P6222 CrSi2(10-10) on F-43m InSb(100) | r2SCAN+rVV10 | shortest distance across the interface 2.57 angstrom